| formula | symmetry | theory | result |
|---|---|---|---|
| Pt2Ag3Zn4 | C2/m, #12 | DFT-r2SCAN | volume per atom 15.1 Å³/atom |
| BaSr2AlO4F | I4/mcm, #140 | DFT-r2SCAN | magnitude of CQ(Sr) 27.5 MHz; highest pure quadrupole resonance frequency of strontium 4.43 MHz; Vzz(Al) -1.76 ×10²¹ V/m²; quadrupole asymmetry parameter for aluminum 0.00; magnitude of CQ(Al) 6.24 MHz; highest pure quadrupole resonance frequency of aluminum 1.87 MHz |
| LiScVF6 | P4_2nm, #102 | r2SCAN+U | mean combined spin moment of each V atom and the polarization it induces 3 μB |
| Hf2GaSb3 | P-4m2 | DFT-r2SCAN | average Hf Bader charge 1.47 e; average Ga Bader charge -0.34 e; average Sb Bader charge -0.87 e |